Simulation summary

| Formula | Symmetry | Case | Functional | Frequency ω at which the normalized cumulative κ_L reaches 50% [cm-1] | Frequency ω at which the normalized cumulative κ_L reaches 90% [cm-1] |
|---|---|---|---|---|---|
| Zr2Ni2AlBi | I-42d | at 600 K | r²SCAN | 59 | 124 |
| CsHoCdTe3 | Cmcm, orthorhombic | T/K = 300 | r2SCAN+rVV10 | 31 | 78 |
| Ga2Te2S | Cc, monoclinic | T/K = 300 | r2SCAN+rVV10 | 33 | 66 |
| BaSrSi | Pnma, orthorhombic | T/K = 600 | r²SCAN | 29 | 90 |
| CsLuS2 | P63/mmc | at 600 K | r2SCAN+rVV10 | 51 | 108 |
| Ba2Bi2O2S3 | C2/m | at 300 K | r2SCAN+rVV10 | 41 | 168 |
| Ba2Y3Si2O8F5 | Pba2, orthorhombic | T/K = 600 | r²SCAN | 43 | 421 |
| Tb3FeGaS7 | P63 | at 300 K | r²SCAN | 32 | 107 |
| BiAlTeO6 | P312, trigonal | T/K = 600 | r²SCAN | 72 | 357 |
| tolovkite (IrSbS) | P2_13, cubic | T/K = 600 | r²SCAN | 65 | 115 |
| SrFe3O(PO4)3 | P2_1/m, monoclinic | T/K = 300 | r2SCAN+U | 57 | 186 |
| SrMnGe2O6 | C2/c, monoclinic | T/K = 600 | r2SCAN+U | 56 | 218 |
| ZrPdSn | F-43m | at 300 K | r²SCAN | 73 | 151 |
| Cd2OS | Cmc2_1, orthorhombic | T/K = 300 | r²SCAN | 41 | 132 |
| Mn2FeGaO6 | P1, triclinic | T/K = 600 | r2SCAN+U | 88 | 252 |
| Ba2Gd(BO3)2Cl | P2_1/m, monoclinic | T/K = 300 | r²SCAN | 40 | 207 |